Simulation summary

Task: estimate the PBE0 result for Zr on Si's site next to a vacancy of O in α-quartz SiO2 (space group P3221) (remark: Zr_Si–v_O(+2) may not be converged).
Answer: binding energy of the complex (> 0 is attractive) for Zr_Si (q = 0) + V_O (q = +2) -> (Zr_Si-V_O) (q = +2) 1.74 eV